{"formula": "Y2ScAlN4", "sg": "P2/m", "case": "V_Y× defect (site 1 of 2), 32-atom supercell, referenced to the pure elements", "xc": "SevenNet-0 (machine-learned potential)", "formation energy [eV]": 7.16}